| Compound | Symmetry | System | Method | Remark | Result |
|---|---|---|---|---|---|
| cubic aluminum (Al) | Fm3̄m | cleavage along the (100) plane, cut across the 1.99 Å interlayer gap | PBEsol on rescaled r2SCAN geometries | not checked against measurements | relaxed work of separation (both faces together, in the 1×1 cell) 2.19 J/m²; rigid work of separation (both faces together, unrelaxed) 2.19 J/m²; peak traction (in rigid separation, estimated at r2SCAN's peak opening) 13.8 GPa |
| a-SiC:H with 42 at.% H (modeled as Si₄₀C₄₄H₆₀) | - | reaction Si-H + H2 → Si-H + H2 of one molecule with one Si-H bond, at one 1.5 Å bond picked as typical, with the attacked Si bonded to 1 H and 3 C, and the leaving H to 1 Si, in the product | r2SCAN+rVV10 | the glass is a bond-switching model | distance from the attacked Si to the molecule's attacking H 1.50 Å |
| amorphous In-Ga-Zn oxide (In:Ga:Zn = 1:2:1) | - | O atom (neighbours Ga at 1.86 Å (which has 4 O), Ga at 1.88 Å (4 O), Zn at 2.11 Å (4 O); 2.43 Å from the defect) at interstitial H (charge 0; as H on metal; nearest metals Zn at 1.8 Å, Ga at 2.5 Å, Ga at 2.9 Å, Ga at 3.0 Å and Ga at 3.1 Å) | LAK on r2SCAN geometries | a learned potential made the glass; this form is never the stable one in HSE06 | isotropic ¹⁷O hyperfine coupling -45.4 MHz; principal ¹⁷O hyperfine value (smallest in size) -33.0 MHz; principal ¹⁷O hyperfine value (middle in size) -33.5 MHz; principal ¹⁷O hyperfine value (largest in size) -69.6 MHz |
| P42/nmc tetragonal HfO₂ containing 12.5% aluminum and 12.5% tantalum on the metal sites | - | no applied stress, one SQS realization with cell contents Hf₂₄Al₄Ta₄O₆₄ | r2SCAN | not checked against measurements; the tetragonal cell is distorted, and is tetragonal only on average | shortest edge of the pseudocubic cell 5.011 Å; middle edge of the pseudocubic cell 5.049 Å; longest edge of the pseudocubic cell 5.241 Å |
| bcc Mo Σ9(114)[11̄0] symmetric tilt grain boundary containing interstitial B | - | GB coverage: 1 B/(0.21 nm²), loading: tension along the GB normal, T: 0 K, lateral lattice: fixed, bicrystal: 36 sites, min. width: 4.5 Å, GB spacing: 14 Å, strain reference: clean bicrystal length | r2SCAN | - | distance between the Mo-Mo neighbours that the load stretches most (at the highest stress) 3.82 Å; radius of the largest void, to the nearest nucleus (at the highest stress) 2.2 Å; largest lateral slip between neighbouring atoms (at the highest stress) 0.2 Å |
| gas-phase ion-pair formation e⁻ + SiCl3(dmp) → SiCl2(dmp)⁺ + Cl⁻ + e⁻ | - | dmp: 3-dimethylaminopropyl | PBE0-D3(BJ)//ωB97X-D3(BJ) | not checked against measurements | thermochemical threshold energy at 0 K 5.50 eV |
| amorphous TiO₂ with 4.1 OH/nm² | - | reaction [C6H6N]* + Ru(tmm)(CO)3 → [C6H6N]Ru(tmm)(CO)2* + CO (Ru(tmm)(CO)3 = tricarbonyl(trimethylenemethane)ruthenium) at a full inhibitor layer of aniline (bound by aniline + OH* → C6H6N* + H2O; 2.7 per nm²), 1.46 nm² supercell | r2SCAN+rVV10 | an unconfirmed saddle; one patch of a glass that a learned potential made | Bader charge of the reacting N atom at the transition state -1.27 e; Bader charge of the reacting Ru atom at the transition state 0.86 e; Bader charge of the reacting C atom at the transition state 1.11 e |
| wurtzite AlN alloyed with Ca and Ti at 16.7% and 16.7% of the cation sites, respectively | - | cell relaxed to zero stress, single Al₃₂Ca₈Ti₈N₄₈ SQS, all units switched together via the layered hexagonal phase | r2SCAN+rVV10 | - | volume per cation site (at the transition state) 22.03 Å³; c/a ratio (at the transition state) 1.269; calculated band gap (at the transition state) 0.75 eV |
| cleavage of the ScCl₂–NCO bond in gas-phase ScCl₂(NCO) | - | - | PBE0-D3(BJ)//ωB97X-D3(BJ) | not checked against measurements | bond dissociation energy at 0 K 5.26 eV |
| bare tungsten(110) | - | reaction [CH2O]* + Hf(NEtMe)4 → NEtMe* + [CH2O]Hf(NEtMe)3* (Hf(NEtMe)4 = tetrakis(ethylmethylamido)hafnium) at a full inhibitor layer of trimethoxy(propyl)silane (bound by Si(nPr)(OMe)3 → SiC5H13O2* + CH2O* + ½ H2; 2.0 per nm²), at a gas pressure of 10 Pa, in a 1.48 nm² simulation cell | transition-state theory on r2SCAN+rVV10 | not checked against measurements; other bonds change too; with estimated vibrations | log10 of the prefactor of the reaction from the adsorbed state in s⁻¹ (250 °C) 9.4; log10 of the rate constant of the reaction from the adsorbed state in s⁻¹ (250 °C) -9.7 |
| tetragonal barium titanium oxide (BaTiO₃) | P4mm | (1 0 0) slab, tetragonal perovskite structure, 15.9 Å slab, relaxed in the 1×1 cell, cut between atomic planes 1.99 Å apart, with Ti and O outermost on one side and Ba and O on the other, on the side cut with Ti and O outermost, for the Ba atom 1.93 Å below the outermost atom | r2SCAN | in r2SCAN the structure is unstable, or nearly so, even before it's strained; may depend on the slab's thickness | outward displacement from the bulk site 0.09 Å; lateral displacement from the bulk site 0.02 Å; Bader charge 1.57 e; shortest Ba-O distance 2.708 Å |
| gas-phase electron-impact dissociative ionization InI + e⁻ → I⁺ + In + 2e⁻ | - | - | ωB97M-V//ωB97X-D3(BJ) | not checked against measurements | thermochemical threshold energy at 0 K 13.44 eV |